Relaxed structures from a DFT study of Sc on Si's site at the C core of the 90° Shockley partial in SiC (F-43m)

They can include metastable forms and reference structures, such as a clean host or a free molecule. Learned potentials proposed many of the starting structures, and made any amorphous part.

The defect in the dipole's cell (C288ScSi287, charge -1), relaxed in r2SCAN:
576
Lattice="15.0888 -15.1411 0.0158 16.9147 15.1411 -0.0209 0 0 12.3218" pbc="T T T"
C 19.136 -7.868 0.01
Si 15.604 -7.258 0.007
Si 20.907 -7.251 0.013
C 15.646 -5.367 0.013
C 20.935 -5.381 0.027
Si 22.711 -4.786 0.044
Si 17.436 -4.733 0.017
C 12.197 -2.825 0.006
C 17.536 -2.847 0.024
Si 14.037 -2.202 0.014
Si 19.332 -2.214 0.025
C 2.602 -0.304 0.017
C 14.29 -0.32 0.017
C 19.52 -0.324 0.035
Si 16.089 0.318 0.014
Si 21.334 0.279 0.011
Si 6.043 0.365 0.011
C 16.274 2.206 0.016
C 21.634 2.187 0.024
C 11.068 2.339 0
Si 18.075 2.842 0.017
Si 12.823 2.886 0.011
C 12.868 4.749 0.014
C 18.15 4.735 0.012
C 23.516 4.749 0.04
Si 9.341 5.378 -0.005
Si 14.631 5.366 0.011
Si 19.945 5.365 0.013
C 9.34 7.229 0.008
C 14.64 7.241 0.008
C 19.963 7.264 0.002
Si 11.111 7.821 0.028
Si 16.401 7.883 -0.001
Si 21.751 7.904 0.001
C 16.365 9.769 -0.014
C 21.727 9.803 -0.013
Si 12.832 10.326 -0.002
C 22.775 -2.909 0.068
Si 10.912 0.494 0.146
Si 23.486 2.844 0.056
C 11.096 9.668 0.056
Si 24.558 -2.373 0.211
C 25.082 -0.593 0.813
Si 8.809 0.503 1.168
C 26.591 -0.551 1.329
C 9.41 -2.729 1.448
Si 30.11 0.3 1.442
C 13.021 -12.945 1.504
Si 14.789 -12.303 1.524
C 14.724 -10.412 1.536
C 20.025 -10.366 1.531
Si 11.116 -9.811 1.533
Si 16.495 -9.774 1.542
C 11.125 -7.888 1.537
C 16.488 -7.887 1.547
C 21.775 -7.886 1.548
Si 12.925 -7.258 1.543
C 12.966 -5.355 1.549
C 7.548 -5.286 1.54
Si 9.367 -4.657 1.504
C 3.821 -2.805 1.542
Si 11.34 -2.154 1.533
C 22.137 -0.374 1.548
Si 3.47 0.347 1.548
C 3.251 2.232 1.521
C 8.442 2.316 1.468
Si 26.231 2.715 1.518
Si 4.973 2.906 1.512
Si 10.196 2.939 1.532
C 26.228 4.665 1.518
C 10.217 4.785 1.547
Si 6.692 5.401 1.513
C 17.291 7.257 1.541
Si 13.752 7.855 1.548
Si 19.069 7.896 1.539
C 13.722 9.729 1.541
C 19.04 9.792 1.526
Si 15.463 10.39 1.522
Si 20.817 10.44 1.526
C 15.368 12.277 1.494
Si 17.099 12.931 1.497
C 16.851 14.821 1.476
Si 23.548 -7.303 1.562
Si 7.54 -7.22 1.55
Si 18.26 -7.25 1.551
C 23.551 -5.46 1.577
C 18.295 -5.369 1.557
Si 25.312 -4.885 1.636
Si 14.774 -4.733 1.554
Si 20.073 -4.749 1.563
C 20.153 -2.867 1.568
C 14.878 -2.841 1.563
Si 26.991 -2.378 1.553
Si 21.93 -2.267 1.583
Si 16.694 -2.206 1.564
Si 5.606 -2.138 1.56
C 5.327 -0.252 1.605
C 11.755 -0.303 1.599
C 16.899 -0.319 1.57
Si 13.501 0.32 1.575
Si 18.704 0.319 1.566
C 24.351 2.115 1.632
C 13.646 2.209 1.554
C 18.938 2.208 1.566
Si 15.424 2.841 1.559
Si 20.772 2.826 1.571
C 15.496 4.727 1.552
C 20.832 4.732 1.562
Si 11.991 5.362 1.554
Si 17.274 5.366 1.551
Si 22.636 5.364 1.576
C 11.996 7.218 1.565
C 22.657 7.281 1.55
C 25.304 -3.062 1.736
Si 23.905 0.207 1.935
C 9.088 -0.276 2.896
Si 27.423 0.242 2.908
Si 8.599 -2.102 3.02
C 29.288 -0.347 2.974
Si 0.801 0.323 3.035
C 27.232 2.153 3.022
Si 29.015 2.812 3.027
Si 7.571 2.947 3.017
C 7.575 4.799 3.048
C 18.024 12.3 3.041
Si 14.476 12.905 3.032
C 15.7 -12.927 3.063
Si 17.451 -12.285 3.078
C 12.042 -10.425 3.07
C 17.388 -10.402 3.081
Si 13.825 -9.785 3.076
Si 19.144 -9.758 3.082
C 8.438 -7.877 3.085
C 13.821 -7.888 3.082
C 19.131 -7.887 3.089
Si 15.607 -7.257 3.087
Si 20.897 -7.271 3.091
Si 10.234 -7.23 3.075
C 15.649 -5.367 3.093
C 20.91 -5.415 3.102
C 10.257 -5.3 3.067
Si 22.68 -4.844 3.108
Si 12.083 -4.706 3.089
Si 17.438 -4.734 3.098
Si 6.649 -4.628 3.086
C 22.686 -3.016 3.114
C 27.877 -2.94 3.092
C 12.166 -2.808 3.104
C 17.541 -2.848 3.103
C 6.643 -2.661 3.085
Si 2.861 -2.191 3.071
Si 14.028 -2.195 3.107
Si 19.334 -2.22 3.108
C 2.609 -0.302 3.066
C 14.288 -0.313 3.136
C 19.539 -0.331 3.103
Si 10.861 0.342 3.1
Si 16.094 0.32 3.125
Si 21.338 0.274 3.084
C 11.011 2.23 3.069
C 16.278 2.208 3.103
C 21.648 2.167 3.125
C 5.814 2.354 3.064
Si 12.788 2.842 3.088
Si 18.079 2.845 3.106
C 12.848 4.718 3.093
C 18.153 4.74 3.095
C 23.536 4.696 3.122
Si 25.344 5.331 3.07
Si 9.34 5.391 3.083
Si 14.619 5.351 3.09
Si 19.949 5.369 3.097
C 9.341 7.241 3.095
C 14.634 7.23 3.086
C 19.972 7.276 3.083
Si 11.116 7.821 3.112
Si 16.397 7.879 3.079
Si 21.765 7.923 3.083
C 11.109 9.663 3.139
C 16.363 9.767 3.063
C 21.758 9.845 3.069
Si 12.841 10.33 3.091
Si 18.122 10.41 3.061
Si 6.007 0.505 3.208
Si 23.521 2.766 3.177
Si 24.375 -2.352 3.257
C 23.826 -0.516 3.769
Si 8.098 0.511 4.25
C 22.317 -0.493 4.472
C 26.759 -0.394 4.478
Si 30.165 0.306 4.527
C 13.033 -12.94 4.589
Si 14.799 -12.3 4.606
C 14.73 -10.408 4.617
C 20.024 -10.361 4.631
Si 11.145 -9.78 4.613
Si 16.499 -9.772 4.622
C 11.139 -7.87 4.614
C 16.49 -7.886 4.628
C 21.779 -7.879 4.632
Si 18.261 -7.251 4.63
Si 23.551 -7.285 4.649
Si 7.54 -7.225 4.627
Si 12.936 -7.248 4.621
C 12.976 -5.351 4.624
C 18.296 -5.372 4.638
C 7.547 -5.293 4.625
Si 20.072 -4.76 4.642
Si 9.364 -4.66 4.619
Si 14.783 -4.73 4.633
C 20.151 -2.888 4.65
C 3.802 -2.82 4.61
C 14.896 -2.842 4.64
C 9.401 -2.732 4.619
Si 21.926 -2.323 4.645
Si 26.979 -2.289 4.602
Si 16.715 -2.204 4.648
Si 5.57 -2.137 4.619
Si 3.405 0.339 4.63
C 3.243 2.232 4.61
C 13.631 2.213 4.636
C 18.95 2.208 4.648
C 8.431 2.32 4.552
Si 15.418 2.841 4.637
Si 26.338 2.807 4.604
Si 4.969 2.913 4.616
Si 10.189 2.895 4.606
C 15.49 4.728 4.632
C 20.835 4.727 4.639
C 26.276 4.716 4.601
C 10.213 4.759 4.619
Si 22.643 5.35 4.646
Si 6.695 5.402 4.599
Si 11.986 5.351 4.635
Si 17.27 5.366 4.631
C 11.997 7.208 4.643
C 17.287 7.257 4.621
C 22.659 7.272 4.623
Si 13.755 7.847 4.628
Si 19.065 7.895 4.618
C 13.733 9.715 4.619
C 19.034 9.788 4.604
Si 15.47 10.388 4.603
Si 20.81 10.435 4.603
C 15.385 12.277 4.577
Si 17.116 12.932 4.58
C 16.895 14.824 4.556
C 23.554 -5.431 4.66
Si 25.317 -4.843 4.68
C 25.299 -2.992 4.722
Si 11.296 -2.156 4.658
C 5.153 -0.276 4.673
C 11.57 -0.273 4.705
C 16.952 -0.319 4.657
Si 13.432 0.333 4.667
Si 18.767 0.316 4.658
C 24.56 2.147 4.722
Si 20.779 2.821 4.653
Si 25.024 0.256 4.917
C 7.817 -0.28 5.96
Si 27.601 0.257 6
C 10.274 -5.323 6.147
C 27.877 -2.944 6.129
Si 8.317 -2.133 6.091
C 29.387 -0.345 6.078
Si 0.804 0.324 6.143
C 27.271 2.157 6.127
C 5.865 2.26 6.141
Si 29.039 2.83 6.126
Si 7.581 2.935 6.105
C 7.574 4.791 6.135
Si 25.35 5.339 6.149
C 16.368 9.77 6.148
C 21.725 9.806 6.145
Si 12.844 10.331 6.149
Si 18.127 10.413 6.144
C 18.032 12.302 6.13
Si 14.487 12.899 6.111
C 15.699 -12.924 6.152
Si 17.448 -12.281 6.162
C 12.052 -10.411 6.154
C 17.391 -10.394 6.164
Si 13.833 -9.776 6.16
Si 19.144 -9.737 6.164
C 8.441 -7.871 6.165
C 13.826 -7.88 6.164
C 19.14 -7.864 6.171
Si 15.613 -7.251 6.169
Si 10.241 -7.236 6.156
Si 20.911 -7.246 6.173
C 15.656 -5.36 6.175
C 20.941 -5.373 6.185
Si 22.717 -4.775 6.203
Si 6.597 -4.685 6.163
Si 12.095 -4.714 6.164
Si 17.449 -4.727 6.181
C 22.781 -2.889 6.213
C 6.52 -2.795 6.159
C 12.2 -2.823 6.168
C 17.564 -2.84 6.188
Si 2.871 -2.188 6.159
Si 14.043 -2.199 6.178
Si 19.375 -2.213 6.194
C 2.609 -0.302 6.18
C 14.297 -0.317 6.181
C 19.686 -0.332 6.164
Si 16.1 0.321 6.18
Si 21.596 0.265 6.153
Si 6.04 0.366 6.172
C 16.276 2.209 6.178
C 21.703 2.166 6.171
C 11.066 2.34 6.162
Si 18.078 2.845 6.18
Si 23.558 2.761 6.223
Si 12.821 2.888 6.173
C 12.867 4.75 6.177
C 18.149 4.737 6.172
C 23.548 4.696 6.179
Si 9.341 5.384 6.158
Si 14.629 5.366 6.173
Si 19.945 5.363 6.172
C 9.341 7.239 6.171
C 14.641 7.24 6.169
C 19.962 7.264 6.16
Si 11.114 7.829 6.179
Si 16.401 7.884 6.16
Si 21.749 7.906 6.156
C 11.103 9.679 6.193
Si 24.564 -2.333 6.312
Si 10.909 0.495 6.308
C 25.14 -0.51 6.665
Si 8.806 0.504 7.329
C 26.663 -0.525 7.364
C 9.41 -2.727 7.608
Si 30.166 0.308 7.639
C 8.441 2.318 7.63
C 13.04 -12.937 7.683
Si 14.802 -12.295 7.695
C 14.734 -10.404 7.7
C 20.027 -10.361 7.694
Si 11.129 -9.797 7.697
Si 16.502 -9.767 7.705
C 11.132 -7.878 7.698
C 16.497 -7.879 7.709
C 21.778 -7.875 7.711
Si 12.932 -7.25 7.705
Si 23.548 -7.286 7.727
Si 7.541 -7.216 7.707
Si 18.27 -7.24 7.713
C 18.313 -5.358 7.72
C 23.553 -5.436 7.742
C 7.549 -5.284 7.699
C 12.973 -5.349 7.71
Si 9.368 -4.654 7.664
Si 14.782 -4.727 7.716
Si 20.096 -4.731 7.729
C 3.821 -2.804 7.705
C 14.892 -2.836 7.722
C 20.204 -2.848 7.739
Si 27.002 -2.361 7.667
Si 11.341 -2.152 7.693
Si 16.717 -2.2 7.724
Si 5.605 -2.137 7.721
C 16.949 -0.315 7.713
Si 3.47 0.349 7.714
Si 13.5 0.323 7.734
Si 18.789 0.315 7.706
C 3.252 2.234 7.685
C 13.645 2.212 7.714
C 18.96 2.207 7.71
Si 26.272 2.745 7.685
Si 15.424 2.844 7.717
Si 20.795 2.814 7.719
Si 4.974 2.909 7.675
Si 10.195 2.941 7.693
C 15.495 4.73 7.713
C 20.84 4.725 7.705
C 26.247 4.684 7.68
C 10.217 4.788 7.708
Si 6.694 5.408 7.676
Si 11.99 5.367 7.714
Si 17.273 5.367 7.711
Si 22.643 5.365 7.707
C 11.994 7.225 7.721
C 17.29 7.259 7.703
C 22.659 7.283 7.691
Si 13.753 7.855 7.707
Si 19.069 7.897 7.698
C 13.725 9.726 7.696
C 19.04 9.793 7.688
Si 15.466 10.388 7.685
Si 20.817 10.441 7.686
C 15.378 12.274 7.661
Si 17.109 12.931 7.666
C 16.882 14.822 7.657
Si 25.32 -4.875 7.764
C 25.322 -3.06 7.817
Si 22.002 -2.233 7.77
C 22.34 -0.355 7.791
C 5.327 -0.251 7.768
C 11.754 -0.301 7.758
C 24.415 2.139 7.804
Si 24.215 0.235 8.05
Si 27.374 0.235 9.022
C 9.088 -0.275 9.057
C 29.264 -0.346 9.131
C 15.704 -12.924 9.234
Si 17.454 -12.282 9.245
C 12.039 -10.425 9.233
C 17.392 -10.396 9.245
Si 13.824 -9.785 9.239
Si 19.149 -9.75 9.244
C 8.44 -7.864 9.243
C 13.823 -7.887 9.243
Si 15.61 -7.254 9.248
Si 10.236 -7.223 9.236
C 10.259 -5.295 9.227
Si 12.085 -4.702 9.249
Si 6.65 -4.627 9.246
C 27.869 -2.949 9.226
C 6.644 -2.66 9.246
Si 2.861 -2.192 9.238
Si 8.6 -2.1 9.181
C 2.612 -0.302 9.237
Si 0.806 0.324 9.215
C 27.215 2.143 9.196
C 11.011 2.232 9.228
C 5.815 2.355 9.226
Si 12.788 2.845 9.248
Si 29.004 2.809 9.199
Si 7.572 2.949 9.178
C 18.157 4.738 9.249
C 23.522 4.749 9.247
C 7.575 4.801 9.209
Si 25.341 5.348 9.227
Si 9.34 5.394 9.243
Si 19.954 5.367 9.246
C 14.632 7.232 9.248
C 19.974 7.275 9.237
Si 16.397 7.878 9.241
Si 21.767 7.922 9.235
C 16.362 9.766 9.228
C 21.759 9.844 9.226
Si 12.838 10.326 9.239
Si 18.122 10.409 9.225
C 18.023 12.298 9.21
Si 14.466 12.905 9.19
C 19.141 -7.874 9.252
Si 20.909 -7.251 9.255
C 15.656 -5.364 9.253
C 20.937 -5.382 9.269
Si 22.709 -4.787 9.286
Si 17.448 -4.727 9.259
C 22.773 -2.923 9.31
C 12.169 -2.805 9.262
C 17.559 -2.841 9.263
Si 14.031 -2.193 9.263
Si 19.364 -2.205 9.275
C 14.296 -0.312 9.285
C 19.583 -0.319 9.254
Si 10.861 0.343 9.259
Si 16.106 0.321 9.265
Si 21.428 0.288 9.302
C 16.283 2.209 9.255
C 21.653 2.194 9.277
Si 18.085 2.842 9.252
Si 23.507 2.836 9.316
C 12.847 4.722 9.253
Si 14.619 5.352 9.252
C 9.339 7.245 9.254
Si 11.113 7.827 9.267
C 11.102 9.671 9.288
Si 24.541 -2.373 9.391
Si 6.007 0.505 9.371
C 24.977 -0.592 9.617
Si 8.099 0.512 10.411
C 26.496 -0.517 10.452
Si 26.966 -2.35 10.748
Si 30.108 0.301 10.695
C 8.432 2.32 10.712
C 15.368 12.278 10.741
Si 17.101 12.932 10.744
C 16.863 14.824 10.724
C 13.016 -12.945 10.755
Si 14.787 -12.304 10.771
C 14.724 -10.412 10.779
C 20.024 -10.361 10.793
Si 11.129 -9.785 10.773
Si 16.495 -9.773 10.785
C 11.137 -7.87 10.774
C 16.489 -7.886 10.789
C 21.777 -7.88 10.793
Si 12.932 -7.25 10.782
Si 23.546 -7.289 10.81
Si 7.54 -7.218 10.786
Si 18.262 -7.247 10.792
C 12.975 -5.353 10.784
C 18.3 -5.369 10.8
C 23.551 -5.44 10.826
C 7.548 -5.288 10.785
Si 9.365 -4.658 10.78
Si 14.781 -4.731 10.792
Si 20.078 -4.743 10.809
C 20.168 -2.877 10.82
C 3.803 -2.824 10.772
C 14.891 -2.843 10.796
C 9.402 -2.731 10.779
Si 11.297 -2.155 10.817
Si 16.708 -2.204 10.799
Si 21.952 -2.243 10.842
Si 5.571 -2.139 10.781
C 22.097 -0.423 10.842
C 5.155 -0.277 10.836
C 16.933 -0.32 10.8
Si 3.408 0.339 10.796
Si 13.436 0.333 10.82
Si 18.737 0.317 10.795
C 3.245 2.232 10.773
C 13.634 2.213 10.793
C 18.94 2.21 10.799
C 24.423 2.358 10.844
Si 15.422 2.839 10.793
Si 20.764 2.835 10.802
Si 26.238 2.791 10.754
Si 4.97 2.913 10.778
Si 10.19 2.895 10.766
C 15.493 4.726 10.792
C 20.831 4.739 10.795
C 26.263 4.721 10.758
C 10.213 4.758 10.778
Si 6.694 5.402 10.76
Si 11.985 5.354 10.795
Si 17.274 5.363 10.789
Si 22.635 5.372 10.795
C 11.992 7.214 10.804
C 17.29 7.254 10.781
C 22.657 7.286 10.782
Si 13.751 7.85 10.789
Si 19.068 7.891 10.778
C 13.723 9.72 10.781
C 19.036 9.785 10.765
Si 15.462 10.389 10.766
Si 20.812 10.431 10.765
Si 25.314 -4.874 10.86
C 25.305 -3.053 10.928
C 11.573 -0.273 10.862
Sc 24.17 0.26 11.309
C 7.82 -0.281 12.121
Si 27.322 0.219 12.132
C 29.238 -0.35 12.203
C 15.696 -12.927 12.31
Si 17.445 -12.284 12.322
C 12.028 -10.432 12.312
C 17.387 -10.397 12.325
Si 13.816 -9.791 12.319
Si 19.141 -9.74 12.325
C 8.437 -7.868 12.328
C 13.816 -7.891 12.324
Si 10.237 -7.237 12.316
C 10.272 -5.324 12.308
Si 6.598 -4.686 12.325
Si 12.092 -4.716 12.324
C 27.851 -2.949 12.309
C 6.521 -2.796 12.321
Si 2.867 -2.19 12.319
Si 8.318 -2.134 12.252
Si 0.791 0.322 12.299
C 27.185 2.128 12.269
C 5.866 2.258 12.302
Si 28.987 2.798 12.276
Si 7.581 2.933 12.265
C 7.573 4.787 12.294
Si 25.338 5.342 12.307
Si 18.125 10.411 12.303
C 18.027 12.299 12.288
Si 14.452 12.905 12.269
